With PBEsol, we obtain for TaAsSi (No. 153) a D(E) averaged from about 0.2 eV below to about 0.2 eV above EF of 0.436 states/eV per atom.
Calculations on Mn2Co2N (Cmmm) with r2SCAN yield a magnetic moment per atom of 1.7 μ_B/atom.
With RPBE, we obtain for a sheet of ordered Bi₂Te₁.₅Se₁.₅ (isotropic in-plane strain of +1.5%) a hole effective mass (harmonic mean over directions) of 1.107 m₀.
Calculations on ordered CdS₀.₄Se₀.₂Te₀.₄ (No. 160) with MACE-MPA-0 (machine-learned potential) yield a cell volume per atom of 31 Å^3/atom.
Calculations on MoW₂N₃ (No. 156) (biaxial ε∥ = +2%, (0001) plane) with AM05 yield a calculated Eg of 0.0 eV.
With PBE, we obtain for Ti4ZnPbC2 (P-6m2) a cell volume per atom of 15 Å^3/atom.
With LDA, we obtain for NiCoHfSi₂ (No. 119) a D(E) averaged from about 0.2 eV below to about 0.2 eV above EF of 0.790 states/eV per atom and a largest local magnetic moment (spin contribution) of 0.000 μB.
With LDA, we obtain for GeBi₃SbS₇ (No. 156) (biaxial ε∥ = -3%, (0001) plane) a cell volume per atom of 22 Å^3/atom.